{"formula": "Ti6Mo2Cu3Ni", "sg": "No. 107", "xc": "DFT-r2SCAN", "remark": "doubtful: the cell and its end members may not have kept one structure", "enthalpy of mixing ΔH_mix from the P4/mmm end members Ti3MoCu2 and Ti3MoNi2 [meV atom⁻¹]": 2.022}
{"formula": "Ti3MoCuNi", "sg": "No. 139", "xc": "WC", "remark": "doubtful: it includes the strain energy of another functional's geometry", "enthalpy of mixing ΔH_mix from the P4/mmm end members Ti3MoCu2 and Ti3MoNi2 [meV atom⁻¹]": 2.794}